Simulation summary

When manganese(IV) oxide (P2/m) (compare: structure) is calculated with PBEsol against the same structure, the E − E$_{ref}$ (PBEsol, ref: lower-energy structure in the trial report) is 46 meV/atom.
We ran PBEsol against the same structure on HP-bismuth sesquioxide (P31c) (compare: structure) and found that its E − E$_{ref}$ (PBEsol, ref: lower-energy structure in the trial report) is 34 meV/atom.
We ran PBEsol against the same structure on hexagonal CsNiF3 (P63/mmc) (compare: structure) and found that its E − E$_{ref}$ (PBEsol, ref: lower-energy structure in the trial report) is 2 meV/atom.
We ran PBEsol against the same structure on cubic scandium(III) fluoride (compare: structure) and found that its E − E$_{ref}$ (PBEsol, ref: lower-energy structure in the trial report) is -62 meV/atom.
When Rb$_2$LiAlF$_6$ (rubidium lithium aluminum fluoride) (Fm$\bar{3}$m) (compare: structure) is calculated with PBEsol against the same structure, the E − E$_{ref}$ (PBEsol, ref: lower-energy structure in the trial report) is 17 meV/atom.
We ran PBEsol against the same structure on Cs$_2$S$_5$Si$_2$ (I$\bar{4}$2m) (compare: structure) and found that its E − E$_{ref}$ (PBEsol, ref: lower-energy structure in the trial report) is 27 meV/atom.
When Mg$_2$NbN$_3$ (magnesium niobium nitride) (C2/m) (compare: structure) is calculated with PBEsol against the same structure, the E − E$_{ref}$ (PBEsol, ref: lower-energy structure in the trial report) is -12 meV/atom.
When rock-salt stannous sulfide (Fm$\bar{3}$m) (compare: structure) is calculated with PBEsol against the same structure, the E − E$_{ref}$ (PBEsol, ref: lower-energy structure in the trial report) is 42 meV/atom.
We ran PBEsol against the same structure on cubic bismuth(III) fluoride (compare: structure) and found that its E − E$_{ref}$ (PBEsol, ref: lower-energy structure in the trial report) is 222 meV/atom.
When lithium metahafnate (C2/c) (compare: structure) is calculated with PBEsol against the same structure, the E − E$_{ref}$ (PBEsol, ref: lower-energy structure in the trial report) is -6 meV/atom.
We ran PBEsol against the same structure on BaLaAlO$_4$ (barium lanthanum aluminum oxide) (I4mm) (compare: structure) and found that its E − E$_{ref}$ (PBEsol, ref: lower-energy structure in the trial report) is 39 meV/atom.
When KNi$_2$P$_2$ (potassium nickel phosphide) (I4/mmm) (compare: structure) is calculated with PBEsol against the same structure, the E − E$_{ref}$ (PBEsol, ref: lower-energy structure in the trial report) is 42 meV/atom.